Computed values

Formula  Symmetry  System  Theory  Remark  Result
CuNi  No. 187  -  PBEsol  -  mean magnitude of the group velocity on the Fermi surface 3.447 10⁵ m/s
hcp cobalt metal  -  -  r2SCAN  doubtful  mean magnitude of the group velocity on the Fermi surface 3.734 10⁵ m/s
Ag2Bi  P6/mmm  -  LAK  -  mean magnitude of the group velocity on the Fermi surface 8.739 10⁵ m/s
InPd  No. 164  -  PBE  doubtful  mean magnitude of the group velocity on the Fermi surface 5.720 10⁵ m/s
HfN2W  No. 156  -  LAK  doubtful  mean magnitude of the group velocity on the Fermi surface 2.126 10⁵ m/s
AlAsGaN  No. 156  -2.4% biaxial strain in (0001), no Poisson relaxation  PBEsol  doubtful  mean magnitude of the group velocity on the Fermi surface 4.547 10⁵ m/s
AlCu  No. 166  -  LDA  doubtful  mean magnitude of the group velocity on the Fermi surface 7.760 10⁵ m/s
NiPdPtRu  No. 47  shear strain of +3% between the [001] and [010] directions  PBE  doubtful  mean magnitude of the group velocity on the Fermi surface 2.999 10⁵ m/s
GeSi  No. 194  -  PBE+SOC  -  mean magnitude of the group velocity on the Fermi surface 11.66 10⁵ m/s; energy difference ΔE with respect to the Pmm2 phase 319.6 meV atom⁻¹
hcp elemental silver  No. 194  relaxed from hcp  revPBE  doubtful  mean magnitude of the group velocity on the Fermi surface 13.22 10⁵ m/s
CaSe3  Pmm2  -  PBE+D3(BJ)  -  mean magnitude of the group velocity on the Fermi surface 13.02 10⁵ m/s
IrLi  No. 187  shear strain of +2.25% between the [0001] and [11-20] directions  revTPSS  doubtful  mean magnitude of the group velocity on the Fermi surface 4.850 10⁵ m/s